First-principles data

Within r²SCAN with semicore states, an O atom (bonded to 1 In, 1 Ga and 1 Zn at 1.80 to 2.07 Å) in a-InGaZnO₄ cooled at a rate of 270 × 10¹² K/s (melt-quench model no. 7, without defects) (remark: such values missed their lab check; a learned potential made the glass) is found to have a quadrupole coupling C_Q of ¹⁷O of 4.93 MHz.
Within transition-state theory on HSE06-D3(BJ)//r²SCAN+rVV10, benzotriazole adsorbed on SiOCH model surface of methylated a-SiO₂ (2.8 Si-CH₃/nm², 1.4 OH/nm²) (10 Pa gas pressure, 1.45 nm² cell) (remark: not checked against measurements; one patch of a glass that a learned potential made; the slab may have a lower form) is found to have a log10 of the equilibrium fractional coverage by the intact molecule, ignoring reactions (250 °C) of -4.5.
Within r²SCAN+rVV10, the reaction C6H11O* + H2 → C6H12O + H* at a full inhibitor layer of 3-hexyne (bound by hexyne + H* → C6H11*; 2.5 per nm²) on amorphous HfO₂ with 6.7×10¹⁴ OH/cm² (A = 1.19 nm² per cell) (remark: one patch of a glass that a learned potential made; the reference surface relaxed to a lower form) is found to have a Bader charge of the reacting Hf atom at the transition state of 2.68 e and a Bader charge of the reacting O atom at the transition state of -1.24 e.
Within transition-state theory on r²SCAN+rVV10, the reaction RuO4 → RuO3* + O* at a full inhibitor layer of 3-hexyne (bound by hexyne → C6H9* + ½ H2; 3.2 per nm²) on clean Ru(0001) (10 Pa gas pressure, 1.57 nm² cell) (remark: not checked against measurements; from a constrained structure, not a true saddle; the top may be a constrained point on the way into the layer; with estimated vibrations) is found to have a log10 of the reverse rate constant in s⁻¹ (250 °C) of -14.9 and a log10 of the reaction probability per collision (250 °C) of 0.0.
Within optB88-vdW//r²SCAN+rVV10, Mo(CO)6 adsorbed on a full inhibitor layer of acetylacetone (enol) (bound by Hacac + NH2* → C5H7O2* + NH3; 3.4 per nm²) on a-Si₃N₄ with 4.3 NH₂/nm² and 4.3 NH/nm² (A = 1.16 nm² per cell) (remark: not checked against measurements; one patch of a glass that a learned potential made; the slab has a lower form) is found to have a molecular adsorption energy (negative if bound) of -0.62 eV.
Within rev-vdW-DF2, TMA on the clean Mo(110) surface (associative (non-dissociative) adsorption at 0.89 nm⁻²) (remark: at best metastable, as a reacted form is lower in r2SCAN+rVV10) is found to have a shortest bond from adsorbate Al to surface Mo of 2.70 Å.
Within ωB97M-V//ωB97X-D3(BJ), the gas-phase dissociation Pd(acac)⁺ → Pd⁺ + acac (acac: acetylacetonato) (remark: not checked against measurements) is found to have a dissociation energy at 0 K of 3.01 eV.